DFT results

transition-state theory on r2SCAN+rVV10 (no better than guessing on published processes) gives the initial uptake of bis(hexafluoroacetylacetonato)copper with no inhibitor on Ru(0001) (bare) against a-Si<sub>3</sub>N<sub>4</sub> terminated by NH<sub>2</sub> at 4.3 per nm² and NH at 4.3 per nm² (P<sub>prec</sub> = 10 Pa) (remark: this method missed its lab check on sticking probabilities; first steps on ideal surfaces, not a film's selectivity; one patch of a glass that a learned potential made; the limits are for a further step that takes 1 s or no time; the slab has a lower form; this approach missed its lab check on selectivity; uptake on Ru(0001) may be too high; uptake on Si3N4 may be too low) a minimum log10 ratio of the uptake rate on Ru(0001) to that on Si<sub>3</sub>N<sub>4</sub> at 250 °C of 0.0 and an upper estimate of log10 of the uptake rate on Ru(0001) relative to Si<sub>3</sub>N<sub>4</sub> at 250 °C of 4.7.